DFT results

Formula; Space group; Method; Result
CoAlTeO6; No. 15; r²SCAN+U; average cobalt spin moment with its induced spin polarisation included 4 μB
Cu3O2; No. 166; DFT-r2SCAN; mean atomic volume 12.6 Å^3/atom
CaScAg2; P4/mmm; DFT-r2SCAN; formation energy -0.27 eV per atom
Ni3Rh4; Cm; DFT-r2SCAN; elastic stiffness C46 -3.7 GPa
Cs2RbNbTe4; No. 121; r²SCAN+rVV10; mean atomic volume 45.0 Å^3/atom
CeCuOTe; P21/m; DFT-r2SCAN; elastic stiffness C46 -4.6 GPa
Hf2TaSn; No. 123; DFT-r2SCAN; "ε″ (interband, 0.5 eV) 32; ε″ (interband, 0.75 eV) 34; ε″ (interband, 1 eV) 27; ε″ (interband, 1.25 eV) 26; ε″ (interband, 1.5 eV) 28; ε″ (interband, 2 eV) 19"
Mg2PaPuO8; No. 65; r²SCAN shifted to the HSE06 gap; "long-wavelength refractive index 2.20; high-frequency dielectric constant ε∞ 4.84; refractive index at 589 nm 2.34; birefringence in the long-wavelength limit 0.315; double refraction for 589 nm light 0.396; photon energy at which the direct absorption coefficient reaches 1 μm⁻¹ 2.44 eV"
BaSrAsI; No. 160; r²SCAN+rVV10; "valence-band hole effective mass within the ab plane 2.9 m_e; hole effective mass along [001] 6.5 m_e"
MnCrNbTe4; Cm; DFT-r2SCAN; "modulus of elasticity in shear 26.7 GPa; E-modulus 66.7 GPa; Poisson's coefficient ν 0.25; D_calc 6.62 g/cm^3; bulk modulus under hydrostatic loading 44.5 GPa; universal anisotropy index A^U 0.42"
GaIF; No. 2; r²SCAN+rVV10 shifted to the HSE06 gap; "long-wavelength refractive index 1.94; high-frequency dielectric constant ε∞ 3.78; refractive index at 589 nm 2.02; birefringence in the long-wavelength limit 0.526; double refraction for 589 nm light 0.628; Vd 16"
Na3LuCl6; No. 148; r²SCAN+rVV10; "electron effective mass for density of states calculations 6.4 m_e; effective density of states in the conduction band at room temperature 4.1e+20 cm^-3; E_CB2 − E_CB1 0.02 eV; hole effective mass mp* 4.1 m_e; valence-band density-of-states effective mass 3.9 m_e; VB effective density of states at room temperature 1.9e+20 cm^-3"
Sc6Fe2Pt; No. 71; DFT-r2SCAN; "Fe–Fe nearest-neighbor distance 2.12 Å; nearest-neighbour bond length d(Sc–Fe) 2.61 Å; nearest-neighbour bond length d(Sc–Pt) 2.78 Å"
KSrCoBr5; No. 15; r²SCAN+U+rVV10; net magnetization 0.00 μ_B/atom
SrNiTiS3; No. 11; DFT-r2SCAN; "nearest-neighbour bond length d(Ni–S) 2.22 Å; nearest-neighbour bond length d(Ti–S) 2.35 Å; nearest-neighbour bond length d(Sr–S) 2.93 Å"
Hf2SnSb3; P-4m2; DFT-r2SCAN; total DOS at the Fermi energy calculated with SOC 0.30 per eV per atom